DFT results

near-interfacial C_Si defect with H incorporated in SiO<sub>2</sub>-on-Si(001), d<sub>int</sub> = 3.8 Å (in Si, from interface #1) by HISS (remark: one site in one model; not checked against measurements) -> passivation reaction energy (negative if exothermic) exchanging atoms with H2 molecules (Fermi level at mid-gap of Si) 0.24 eV
O-deficient site (V_O) with 2 H added, close to the a-HfO<sub>2</sub>/a-In<sub>3</sub>GaZn<sub>2</sub>O<sub>8</sub> interface, within non-crystalline HfO<sub>2</sub>, 0.0 Å from interface no. 2 by DFT-r2SCAN (remark: one site in one model; includes a wider rearrangement of the stack; a lower structure may be missing; the passivant doesn't stay bonded at the defect; a nearby site is lower; a lower state of another sort isn't counted; not checked against measurements) -> passivation reaction energy (negative if exothermic) exchanging atoms with H2 molecules (Fermi level at mid-gap of amorphous In3GaZn2O8) -2.16 eV